Computed values

| compound | space group | case | method | result |
|---|---|---|---|---|
| WPd12In3 | P4/mmm | neutral Pd vacancy (site 3 of 5), 32-atom cell | r²SCAN | average outward displacement of the defect's nearest neighbors -0.018 Å; max. displacement of host atoms 0.039 Å |
| HfZr2TiS8 | - | neutral missing S atom (site 8 of 8) in a sheet, 36-atom supercell, elemental reference states | r²SCAN | E_form 2.89 eV |
| Tl2TeCl2Br4 | C2/m | - | r²SCAN | orientationally averaged effective hole mass (harmonic average) 2.593 m₀ |
| Pd6Au5In(001) slab | Immm | film thickness 6.2 Å | r²SCAN | avg. NN distance rNN 2.746 Å; film thickness measured between the outermost atomic centers 4.386 Å; minimum atomic pair distance r_min 2.710 Å |